DFT results

formula & case & functional & remark & result \\
\hline
adlayer of atomic P on Si-terminated IrSi(011) (axes b < a < c) & cell cross-section 1.57 nm^2 & rev-vdW-DF2 & lies above a mixture of thinner and denser layers in rev-vdW-DF2 & work function (2.5 per nm²) 4.96 eV; mean Bader charge per adsorbate (2.5 per nm²) -0.55 e; work function (12.7 per nm²) 5.10 eV; mean Bader charge per adsorbate (12.7 per nm²) -0.13 e \\
α-quartz SiO$_{2}$ & Be on the Si site, charge -1, spin 1/2, about C1 symmetry, nucleus: Si with 4 O at 1.61 to 1.63 Å, 3.51 Å from the atom with the most spin & HSE06 & - & net spin on the atom (in its Voronoi cell) 0.004 electrons; net s spin on the atom (in its PAW sphere) -0.002 electrons; net p spin on the atom (in its PAW sphere) -0.002 electrons; net d spin on the atom (in its PAW sphere) 0.005 electrons \\